Simulation summary

We ran r2SCAN on Zr₄Ru₇As₆ [#229] and found that its electric field gradient (EFG) Vzz at zirconium nuclei is 17.8 ×10²¹ V/m², its EFG asymmetry parameter η at the Zr site is 0.00, its magnitude of the Zr quadrupole coupling constant is 75.8 MHz, its maximum zirconium nuclear quadrupole resonance (NQR) frequency is 22.7 MHz, its electric field gradient (EFG) Vzz at arsenic nuclei is 1.83 ×10²¹ V/m² and its EFG asymmetry parameter η at the As site is 0.00.